First-principles data

| Formula | Space group | Case | Theory | Remark | Result | measured |
|---|---|---|---|---|---|---|
| antiperovskite Ca3SnO | Pm-3m | +0.75% biaxial strain in the (111) plane | DFT (r2SCAN) | - | calculated minimum direct energy gap 0.158 eV | - |
| SnPt2MgSr | I-4m2, no. 119 | - | GAM | - | minimum optical phonon frequency ω_min at the Γ point (imaginary modes negative) 72.47 cm-1 | - |
| NbTaHf | P3m1, no. 156 | - | LDA (VWN) | - | D(E) averaged from about 0.2 eV below to about 0.2 eV above E_F 1.286 states/eV per atom; average Fermi velocity 3.042 10⁵ m/s | - |
| pyrochlore V2Lu2O7 | - | - | MACE-MPA-0 (machine-learned potential) | without LO-TO splitting | highest Γ-point phonon frequency 644 cm-1 | - |
| In5GaAs6 | P-4m2 | - | DFT (PBEsol) | - | minimum optical phonon frequency ω_min at the Γ point (imaginary modes negative) 38.21 cm-1; κ_L perpendicular to c at 300 K 15.17 W/mK | - |
| FeB-type TiSi | - | shear strain of +3.38% between the [100] and [010] directions | revTPSS | - | calculated energy band gap 0.00 eV | unstrained TiSi (Pnma): band gap = 0 eV (metallic, no gap) |
| AgMnSe2 | I-42d | - | HSEsol | not the ground state; doubtful: it relaxed to a cell whose proportions differ from the given one's by over 8% | D(E) averaged from about 0.2 eV below to about 0.2 eV above E_F 0.421 states/eV per atom; largest local spin magnetic moment μ_spin 4.346 Bohr magnetons | - |
| K2Li2SnTe4 | C222 | - | r2SCAN+D3(BJ)-ATM | - | E_f -0.92 eV per atom | - |